{"formula": "NiCu2Zn6", "sg": "P-3m1", "xc": "r²SCAN", "unscreened plasma energy of free electrons [eV]": 7.57, "least unscreened plasma energy over polarisations [eV]": 6.86, "lowest plasmon [eV]": 13.08, "plasmonic quality −ε1/ε2 at 633 nm": 0.24, "sunlight absorbed by an opaque piece [%]": 27, "daylight through a 10 nm film [%]": 20}
{"formula": "LaScSi", "sg": "P4/nmm", "xc": "r²SCAN", "unscreened plasma energy of free electrons [eV]": 2.35, "lowest plasmon [eV]": 13.38, "sunlight absorbed by an opaque piece [%]": 54, "daylight through a 10 nm film [%]": 23, "width of hyperbolic range [eV]": 0.00, "mean interband ε2 from 800 to 2500 nm": 16}